Simulation summary

vacancy-ordered double perovskite cesium hexabromostannate [Fm3̄m, No. 225] | r²SCAN0 | computed band-gap energy 3.38 eV
Mg2CdZnTe4 [Cm] | r²SCANh | computed band-gap energy 2.37 eV
t-hafnia | HSE06@PBE | computed band-gap energy 6.40 eV; vs experiment: HfO2 (phase not stated): band gap = 5.8 eV (approximate)
hexagonal Ni₂In [P6₃/mmc, No. 194], at p = 6 GPa | revTPSS | computed band-gap energy 0.00 eV
NaAgCl2 [P4/mmm] | GW (G0W0@PBE) | computed band-gap energy 2.89 eV
CsRbGeI6 [F-43m] | GGA-PBE | computed band-gap energy 0.00 eV
WTiNb₂O₈ [Pm, No. 6], uniaxial strain ε = -0.5% along [001] | GGA-PBEsol | computed band-gap energy 0.00 eV
CdZnS2 [R3m], on the lattice of CdZnSe2 | PBEsol+U | computed band-gap energy 0.97 eV
In₄SSeTe₄ [C2/m, No. 12], at p = 4 GPa | DFT-LDA | computed band-gap energy 0.00 eV
ScB₇N₈ [Cmm2, No. 35] | rev-vdW-DF2 | computed band-gap energy 1.65 eV
sodium antimonate [Pm3̄m, No. 221] | BLYP | computed band-gap energy 0.00 eV; vs experiment: NaSbO3 (ilmenite, R-3): band gap = 3.6 eV
lead oxalate [P1̄, No. 2], under biaxial strain of -1% in the (001) plane | rev-vdW-DF2 | computed band-gap energy 2.67 eV
In2PAs [P-4m2] | PBE+D3 (remark: doubtful: the gap is so narrow that the bands may be crossed or inverted) | computed band-gap energy 0.07 eV
rock-salt rubidium chloride [Fm3̄m, No. 225] | GW (G0W0@PBEsol) | computed band-gap energy 7.81 eV; vs experiment: band gap = 8.2 eV (rocksalt, 80 K, direct, Γ15(3/2)-Γ1 interband threshold, optical absorption)
NbMoS₂Se₂ [P6̄m2, No. 187], under biaxial strain of +1.5% in the (0001) plane | rev-vdW-DF2 | computed band-gap energy 0.00 eV
Ge₃Si₃N₈ [Pm, No. 6], under biaxial strain of -3% in the (001) plane | PBE+D3(BJ) | computed band-gap energy 3.16 eV
Al₃NO₃ [R3̄m, No. 166], cell parameters taken from Ga₃NO₃ | HSE06@PBE | computed band-gap energy 4.44 eV
bromellite (beryllium oxide) | GGA-PBEsol | computed band-gap energy 7.47 eV; vs experiment: band gap = 10.5 eV (300 K, average over anisotropy)
Ti₂GeSi₃ [C2, No. 5] | r2SCAN meta-GGA | computed band-gap energy 0.00 eV
KHClF [Ima2, No. 46] | HSE06 hybrid DFT | computed band-gap energy 6.69 eV
Ga7Te10 [R32], at 6 GPa | HSE06@PBE | computed band-gap energy 1.41 eV
GeSi₂O₆ [C222, No. 21] | HSEsol | computed band-gap energy 6.59 eV
YAlN2 [P4/mmm] | GW (G0W0@LDA) | computed band-gap energy 0.71 eV
NbSi₄C₃Ge₂ [P3m1, No. 156], at p = 12 GPa | GGA-PBE | computed band-gap energy 0.00 eV